| compound | system | theory | remark | work function [eV] |
|---|---|---|---|---|
| C1 Nb2 S2 | substitutional antimony on the sulfur site in a sheet, x_Sb = 12.5% | DFT-PBEsol | doubtful | 5.60 |